DFT results

Mo1 O5 Sr2 (P1, triclinic) by r2SCAN → shear modulus 30.5 GPa, Young's modulus 77.8 GPa, Poisson ratio 0.28, density 4.44 g/cm³, hydrostatic bulk modulus 56.7 GPa, universal anisotropy index 0.75
Ca5 In6 Mg1 (Immm, orthorhombic) by r2SCAN → shear modulus 20.6 GPa, Young's modulus 52.5 GPa, Poisson ratio 0.27, density 4.63 g/cm³, hydrostatic bulk modulus 38.5 GPa, universal anisotropy index 2.7
Ag1 Ca1 Cu1 Si2 (I-4m2, tetragonal) by r2SCAN → shear modulus 51.1 GPa, Young's modulus 129 GPa, Poisson ratio 0.27, density 5.05 g/cm³, hydrostatic bulk modulus 91.4 GPa, universal anisotropy index 0.16
Hf1 Ni1 O6 Te1 (P-31c, trigonal) by r²SCAN+U → shear modulus 64.1 GPa, Young's modulus 167 GPa, Poisson ratio 0.30, density 7.30 g/cm³, hydrostatic bulk modulus 133 GPa, universal anisotropy index 0.63
Rh1 Ru1 Si2 Sr1 (I-4m2, tetragonal) by r2SCAN → shear modulus 71.1 GPa, Young's modulus 168 GPa, Poisson ratio 0.18, density 6.37 g/cm³, hydrostatic bulk modulus 77.3 GPa, universal anisotropy index 1.1
S2 Se3 Sn6 Te1 (C2/m, monoclinic) by r²SCAN+rVV10 → shear modulus 21.0 GPa, Young's modulus 53.4 GPa, Poisson ratio 0.28, density 5.81 g/cm³, hydrostatic bulk modulus 37.6 GPa, universal anisotropy index 2.4
Au1 In1 Sn1 (P42/mmc, tetragonal) by r2SCAN → shear modulus 16.9 GPa, Young's modulus 47.1 GPa, Poisson ratio 0.39, density 9.74 g/cm³, hydrostatic bulk modulus 71.5 GPa, universal anisotropy index 0.09
Cu1 Pd1 Rb1 Se5 (P21/m, monoclinic) by r2SCAN → shear modulus 13.8 GPa, Young's modulus 35.2 GPa, Poisson ratio 0.28, density 5.21 g/cm³, hydrostatic bulk modulus 24.5 GPa, universal anisotropy index 1.6
Pt2 Rb1 Se3 (R-3m, rhombohedral) by r²SCAN+rVV10 → shear modulus 16.9 GPa, Young's modulus 43.4 GPa, Poisson ratio 0.28, density 7.52 g/cm³, hydrostatic bulk modulus 29.5 GPa, universal anisotropy index 1.6
Mn1 S6 Ti3 (P-31c, trigonal) by r2SCAN → shear modulus 44.3 GPa, Young's modulus 106 GPa, Poisson ratio 0.19, density 3.54 g/cm³, hydrostatic bulk modulus 55.4 GPa, universal anisotropy index 0.37
C3 La2 Rh5 (P4/mbm, tetragonal) by r2SCAN → shear modulus 60.2 GPa, Young's modulus 161 GPa, Poisson ratio 0.34, density 8.64 g/cm³, hydrostatic bulk modulus 163 GPa, universal anisotropy index 0.75
As1 O1 Y1 Zn1 (R-3m, rhombohedral) by r2SCAN → shear modulus 54.4 GPa, Young's modulus 138 GPa, Poisson ratio 0.27, density 5.85 g/cm³, hydrostatic bulk modulus 98.4 GPa, universal anisotropy index 0.11
Ca1 Co1 La2 Sr1 (P4/mmm, tetragonal) by r2SCAN → shear modulus 16.8 GPa, Young's modulus 42.6 GPa, Poisson ratio 0.27, density 4.34 g/cm³, hydrostatic bulk modulus 30.2 GPa, universal anisotropy index 0.15
Mg2 S8 V1 Y3 (R-3m, rhombohedral) by r2SCAN → shear modulus 26.7 GPa, Young's modulus 71.0 GPa, Poisson ratio 0.33, density 3.17 g/cm³, hydrostatic bulk modulus 68.6 GPa, universal anisotropy index 0.46
La4 Pt3 Rh1 (Pmm2, orthorhombic) by r2SCAN → shear modulus 21.6 GPa, Young's modulus 59.9 GPa, Poisson ratio 0.39, density 10.4 g/cm³, hydrostatic bulk modulus 87.2 GPa, universal anisotropy index 0.99
spinel Lu2MgSe4 by r²SCAN+rVV10 → shear modulus 22.4 GPa, Young's modulus 60.0 GPa, Poisson ratio 0.34, density 6.18 g/cm³, hydrostatic bulk modulus 61.2 GPa, universal anisotropy index 0.71
lutetium molybdate (Pbcn, orthorhombic) by r2SCAN → shear modulus 19.1 GPa, Young's modulus 47.7 GPa, Poisson ratio 0.25, density 4.06 g/cm³, hydrostatic bulk modulus 27.7 GPa, universal anisotropy index 1.1
Ba2Pd2Ag (Immm) by r2SCAN → shear modulus 17.7 GPa, Young's modulus 47.4 GPa, Poisson ratio 0.34, density 7.36 g/cm³, hydrostatic bulk modulus 49.0 GPa, universal anisotropy index 0.50
Fe1 Mo8 (I4/mmm, tetragonal) by r2SCAN → shear modulus 117 GPa, Young's modulus 304 GPa, Poisson ratio 0.30, density 9.93 g/cm³, hydrostatic bulk modulus 254 GPa, universal anisotropy index 0.08
Ga3 Sr4 Zn1 (Pmm2, orthorhombic) by r2SCAN → shear modulus 15.6 GPa, Young's modulus 40.0 GPa, Poisson ratio 0.28, density 4.16 g/cm³, hydrostatic bulk modulus 29.2 GPa, universal anisotropy index 1.4
Na1 P15 (P-1, triclinic) by r²SCAN+rVV10 → shear modulus 13.2 GPa, Young's modulus 33.9 GPa, Poisson ratio 0.29, density 2.36 g/cm³, hydrostatic bulk modulus 19.5 GPa, universal anisotropy index 12
Cr1 Mn3 V4 (P4/mmm, tetragonal) by r2SCAN → shear modulus 85.1 GPa, Young's modulus 199 GPa, Poisson ratio 0.17, density 6.77 g/cm³, hydrostatic bulk modulus 99.6 GPa, universal anisotropy index 0.28
B2 Ba1 Mg2 O6 (P-1, triclinic) by r2SCAN → shear modulus 23.0 GPa, Young's modulus 62.1 GPa, Poisson ratio 0.35, density 3.35 g/cm³, hydrostatic bulk modulus 57.1 GPa, universal anisotropy index 4.3
Cu6 Ge2 Y1 (P4/mmm, tetragonal) by r2SCAN → shear modulus 49.4 GPa, Young's modulus 131 GPa, Poisson ratio 0.32, density 7.86 g/cm³, hydrostatic bulk modulus 123 GPa, universal anisotropy index 1.1